monoclinic GeSSc4Te2 (space group No. 10) by r2SCAN → wavelength at the reflectance minimum 430 nm, reflectance at the dip 32 %
orthorhombic Cs3O4Sb (space group No. 62) by r²SCAN+rVV10 → Bader volume averaged over Cs sites 35.4 Å3, Bader volume averaged over Sb sites 13.1 Å3, Bader volume averaged over O sites 19.1 Å3
Y4GaS2 (space group Cmcm) by r2SCAN → bulk modulus 78 GPa
triclinic Ba2MoO6Sm (space group No. 2) by r²SCAN+U → Mo NQCC (absolute value) 3.76 MHz, highest Mo NQR frequency 1.12 MHz
rhombohedral BrNU (space group No. 166) by r²SCAN+rVV10 → formation energy from the elements -1.81 eV atom⁻¹
TiAgB (space group P-3m1) by r2SCAN → energy width ΔE of the hyperbolic window 0.00 eV, average interband dielectric loss factor ε″ over the 800–2500 nm band 58
Rb6US6 (space group R-3) by r²SCAN+rVV10 → volume per atom 29.9 Å³ per atom
orthorhombic AgAu3Ba4 (space group No. 25) by r2SCAN → energy width ΔE of the hyperbolic window 0.00 eV, average interband dielectric loss factor ε″ over the 800–2500 nm band 19
triclinic C9H9N3O2S2 (space group No. 2) by HSE06 → calculated min. direct gap 4.36 eV, calculated energy gap including spin-orbit interaction 4.30 eV
ZrAu5Zn4 (space group P4/mmm) by r2SCAN → magnetization M 0.00 Bohr magnetons per atom
tetragonal CrErO4 (space group No. 98) by r²SCAN+U → total moment (4f moments not included) 1 μB per formula unit, magnetization excluding 4f moments 0.15 T
Ca5Sn3 (space group I4/mcm) by r2SCAN → plasma energy 2.12 eV, RMS Fermi velocity 2.74 ×10⁵ m/s, ρ0 × λ 42.9 ×10⁻¹⁶ Ω m², plasma frequency along the direction where it is lowest 1.19 eV, Drude plasma energy (maximum over directions) 3.26 eV, ρ0λ along the best axis 25.4 ×10⁻¹⁶ Ω m²
monoclinic CoO6PoZn2 (space group No. 15) by r²SCAN+U → depth of the other spin channel's band edge below the valence band maximum 0.11 eV, E_CBM(opposite spin) − E_CBM 0.02 eV
orthorhombic CuS5Y7 (space group No. 63) by r2SCAN → Bader partial charge averaged over Y sites 1.57 e, Bader partial charge averaged over Cu sites -2.39 e, Bader partial charge averaged over S sites -1.72 e
K3InF7 (space group Cm) by r2SCAN → density-of-states mass of conduction electrons 4.1 m_e, Nc at 300 K 2e+20 per cm³, E_CBM(opposite spin) − E_CBM 4.67 eV, hole density-of-states effective mass 21 m_e, effective density of states at the valence band edge at 300 K 2.4e+21 per cm³, ΔE to next VB (same spin) 0.04 eV
monoclinic C7H6BNO2 (space group No. 14) by r²SCAN+rVV10 → ΔE(VB1–VB2) 0.00 eV
tetragonal AsMnNdO (space group No. 129) by r2SCAN → Bader volume averaged over Nd sites 18.0 Å3, Bader volume averaged over Mn sites 13.7 Å3, Bader volume averaged over As sites 29.0 Å3, Bader volume averaged over O sites 13.3 Å3
orthorhombic CuHfNiRh (space group No. 47) by r2SCAN → C11 284 GPa, C12 160 GPa, C13 158 GPa, C22 292 GPa, C23 140 GPa, C33 269 GPa
orthorhombic Cs2HfLi2Po4 (space group No. 21) by r²SCAN+rVV10 → density-of-states mass of conduction electrons 1.1 m_e, Nc at 300 K 2.8e+19 per cm³, energy of the next conduction band above the lowest one 0.21 eV, hole effective mass mp* 0.64 m_e, hole density-of-states effective mass 0.63 m_e, effective density of states at the valence band edge at 300 K 1.2e+19 per cm³
tetragonal Al4GaZn4 (space group No. 139) by r2SCAN → Ga NQCC (absolute value) 9.72 MHz, highest Ga NQR frequency 4.86 MHz, EFG Vzz (Al) -0.43 ×10²¹ V/m², Al quadrupolar asymmetry parameter ηQ 0.14, Al NQCC (absolute value) 1.51 MHz, highest Al NQR frequency 0.452 MHz
triclinic C16H17N3O2 (space group No. 2) by r2SCAN → r²SCAN energy gap without spin-orbit interaction 4.08 eV
tetragonal Au2BaSbSn (space group No. 119) by r²SCAN+rVV10 (remark: metallic, and in good metals electrons carry most of the heat) → K/μ 3.35, P-wave velocity VP 3.16 km/s, transverse elastic wave velocity vt 1.46 km/s, average sound velocity 1.65 km/s, Debye temperature 165 K, minimum lattice contribution to the thermal conductivity 0.38 W/mK
CInTi2 MAX phase by r2SCAN → carbon 2p occupation number per atom 3.4, carbon 2p band centre (filled states only, Fermi level at zero) -3.49 eV
tetragonal Cu2O4S2Sb2Y (space group No. 139) by r²SCAN+rVV10 → Im ε_inter at ħω = 0.5 eV 8.3, Im ε_inter at ħω = 0.75 eV 1.1, Im ε_inter at ħω = 1 eV 0.32, Im ε_inter at ħω = 1.25 eV 0.63, Im ε_inter at ħω = 1.5 eV 0.83, Im ε_inter at ħω = 2 eV 2.7
C14 Laves phase LuOs2 by r2SCAN → formation energy from the elements -0.41 eV atom⁻¹
Rb3Bi2Br3Cl6 (space group P321) by r²SCAN+rVV10 → centre of gravity of the occupied Br 4p states with respect to the top of the valence band -1.74 eV, chlorine 3p occupation number per atom 5.5, centre of gravity of the occupied Cl 3p states with respect to the top of the valence band -2.00 eV
cubic Nb2RuTa (space group No. 216) by r2SCAN → G-modulus 92.1 GPa, Young's modulus of elasticity 243 GPa, Poisson's ratio 0.32, crystal density 11.7 g/cm^3, bulk modulus of elasticity 225 GPa, universal anisotropy 0.36
rhombohedral AlGa3Ni3Pt (space group No. 146) by r2SCAN → C11 257 GPa, C12 123 GPa, C13 133 GPa, C33 255 GPa, C44 78.9 GPa, C14 1.8 GPa
Nb6RuPt (space group Pm-3) by r2SCAN → bulk modulus 220 GPa
monoclinic BiKMgSe3 (space group No. 11) by r²SCAN+rVV10 → Bader volume averaged over K sites 22.1 Å3, Bader volume averaged over Bi sites 24.4 Å3, Bader volume averaged over Mg sites 6.5 Å3, Bader volume averaged over Se sites 40.9 Å3
triclinic C15H10O2 (space group No. 2) by r²SCAN+SOC → hole-band spin splitting 0.00 meV, valence-band spin-splitting coefficient α 0.00 eV Å, spin splitting of the conduction band 0.00 meV, linear spin-splitting coefficient of the conduction band 0.00 eV Å
monoclinic F8GeZn2 (space group No. 12) by r²SCAN shifted to the HSE06 gap → direct absorption edge (α = 1 μm⁻¹) 7.31 eV, calculated onset energy in excess of the band gap Eg 0.93 eV, direct absorption edge (α = 10 μm⁻¹) 8.08 eV, absorption coefficient at 589 nm from direct transitions 0.00 per μm, maximum theoretical PV efficiency for a 0.5-micrometer-thick absorber (direct absorption only) 0.0 %